Computed values

PET-OMat-S (machine-learned potential) predicts that P2 Y1 Zr1 in R-3m has a wavenumber of the lowest-lying optical phonon at the Brillouin zone centre (negative if imaginary) of 136.5 1/cm. SevenNet-l3i5 (machine-learned potential) predicts that Cd1 S2 Te1 Zn2 in P3m1 has a wavenumber of the lowest-lying optical phonon at the Brillouin zone centre (negative if imaginary) of 41.45 1/cm. PBEsol predicts that Na2 Se4 Ta1 V1 in P-6m2 has a wavenumber of the lowest-lying optical phonon at the Brillouin zone centre (negative if imaginary) of 38.23 1/cm. PBEsol gives Ti4CoSn in P4/mcc a wavenumber of the lowest-lying optical phonon at the Brillouin zone centre (negative if imaginary) of 61.87 1/cm. PET-OMat-S (machine-learned potential) gives Ag3 Al5 in P4/mmm a wavenumber of the lowest-lying optical phonon at the Brillouin zone centre (negative if imaginary) of 46.56 1/cm. PBEsol gives Au1 Mg2 Sn1 in P4/mmm a wavenumber of the lowest-lying optical phonon at the Brillouin zone centre (negative if imaginary) of 48.10 1/cm. MACE-MPA-0 (machine-learned potential) predicts that Co2 Mo1 Ti3 in P4/mmm has a wavenumber of the lowest-lying optical phonon at the Brillouin zone centre (negative if imaginary) of 83.78 1/cm. MACE-MPA-0 (machine-learned potential) predicts that Zr3CoAl3Sn2 in P-62m has a wavenumber of the lowest-lying optical phonon at the Brillouin zone centre (negative if imaginary) of 97.43 1/cm. PET-OMat-S (machine-learned potential) gives Ag2 Se3 Sn1 in Cmc2$_1$ a wavenumber of the lowest-lying optical phonon at the Brillouin zone centre (negative if imaginary) of 25.12 1/cm. PBEsol gives Al1 Ba1 Pd1 Si2 in I-4m2 a wavenumber of the lowest-lying optical phonon at the Brillouin zone centre (negative if imaginary) of 69.97 1/cm. SevenNet-0 (machine-learned potential) predicts that Ga6 Hf1 Ti5 in Immm has a wavenumber of the lowest-lying optical phonon at the Brillouin zone centre (negative if imaginary) of 82.65 1/cm. PBEsol predicts that Al1 Ru1 Zr1 in Cmcm has a wavenumber of the lowest-lying optical phonon at the Brillouin zone centre (negative if imaginary) of 140.5 1/cm. PET-OMat-S (machine-learned potential) gives Cr1 Rh1 Ti2 in P4/mmm a wavenumber of the lowest-lying optical phonon at the Brillouin zone centre (negative if imaginary) of 157.3 1/cm. PET-MAD-S 1.6 (machine-learned potential) predicts that Mo1 V6 W5 in Immm has a wavenumber of the lowest-lying optical phonon at the Brillouin zone centre (negative if imaginary) of 118.7 1/cm. PBEsol predicts that La2 O2 Pd1 in I4/mmm has a wavenumber of the lowest-lying optical phonon at the Brillouin zone centre (negative if imaginary) of 47.16 1/cm. MACE-MPA-0 (machine-learned potential) gives Pt1 Ta5 in C2/m a wavenumber of the lowest-lying optical phonon at the Brillouin zone centre (negative if imaginary) of 80.58 1/cm.